Simulation summary

Crystal & Symmetry & Case & measured & Method & Remark & Ionization potential (IP) [eV] \\
\hline
Pb5CdS6 & No. 12 & (010) surface plane, 18.5 Å film & - & DFT-r2SCAN & - & 4.60 \\
KInSbH & No. 160 & (11-20) surface plane, 11.3 Å film & - & DFT-r2SCAN & - & 4.06 \\
Sr2HgAsSb & No. 36 & (100) surface plane, 4.6 Å film & - & TASK & - & 3.07 \\
Ca2HfO4 & No. 55 & (100) surface plane, 5.7 Å film & - & DFT (LDA) & - & 5.40 \\
AlB2N3 & No. 193 & sheet, 5 layers & - & N12 & - & 5.06 \\
CuHfNS & No. 166 & (11-20) surface plane, 9.0 Å film & - & r2SCAN+D3(BJ)-ATM & - & 5.17 \\
ordered InSe0.5S0.5 & No. 31 & (110) surface plane, 3.8 Å film & - & HSE12 & - & 6.16 \\
Ga3PAs2 & - & (010) film, about 10 Å thick ({10-10} on the underlying hexagonal axes), with Sb for the outermost As & - & HSEsol & - & 4.32 \\
ordered HfS1.4Se0.6 & - & sheet & - & DFT-HSE06 & - & 6.59 \\
SnPtO4 & - & V_Sn⁰ defect in a sheet, 36-atom cell & - & MS-B86bl & - & 7.23 \\
CdZnSeTe & No. 9 & (010) surface plane, 12.9 Å film & - & DFT-PBEsol & - & 5.41 \\
Cu2CdIn2Se5 & No. 8 & (010) surface plane, 8.3 Å film & - & N12 & - & 4.78 \\
Cd4HgSTe4 & No. 160 & (11-20) surface plane, 4.5 Å film & - & DFT-r2SCAN & - & 5.61 \\
ordered Mg0.5Cd0.5S & No. 33 & (100) surface plane, 10.6 Å film & - & DFT (LDA) & - & 6.41 \\
lithium iodide & No. 225 & (110) surface plane, 6.3 Å film & LiI (Fm-3m): ionisation energy = 7.3 eV (photoemission threshold) & DFT-r2SCAN & - & 5.79 \\
Ag2TeS3 & Cc & (010) surface, 17.0 Å film & - & HISS+SOC & - & 6.06 \\
Cs2KRhCl6 & No. 225 & (110) surface plane, 11.2 Å film & - & DFT (LDA) & - & 5.55 \\
indium sulphide & No. 55 & sheet, 2 layers & - & rVV10 & - & 6.43 \\
Hf3Zr2Se10 & - & neutral Hf-on-Zr antisite in a sheet, 30-atom cell & - & DFT-HSE06 & - & 5.99 \\
ordered InP0.5Sb0.5 & No. 8 & (010) surface plane, 4.4 Å film & - & HISS+SOC & - & 5.63 \\
PbVO3Cl & No. 62 & (001) surface plane, 10.7 Å film & - & HISS+SOC & - & 8.44 \\
ordered ZnSe0.4Te0.6 & No. 44 & (100) surface plane, 4.2 Å film & - & DFT (LDA) & - & 5.77 \\
Li4IrO4 & No. 87 & (101) surface plane, 9.8 Å film & - & DFT-PBEsol & not the ground state & 4.01 \\
InAl3N2As2 & P3m1 & (11-20) surface, 9.1 Å film & - & DFT-r2SCAN & - & 4.94 \\